Simulation summary

When the recoil ejection of H from the surface of H/Cu(111) at a coverage of 13.7 atoms/nm² (T = 0 K, cell area A = 0.66 nm², E_recoil = 2.76 eV, outward and ⊥ surface, outermost H bound to 3 substrate Cu atoms, single trajectory) is calculated with r2SCAN molecular dynamics, the peak restoring force on H is 2.05 eV/Å, the upward shift of the hydrogen atom where the force is largest is 0.89 angstrom, the polar angle of the outgoing velocity as the H comes free is 3 degrees, the lateral KE of the ejected H as it comes clear is 0.00 eV, the E_kin of the slab at the instant the ejected H clears the surface is 0.01 eV and the largest slab-atom displacement at the moment the ejected H comes clear is 0.03 angstrom.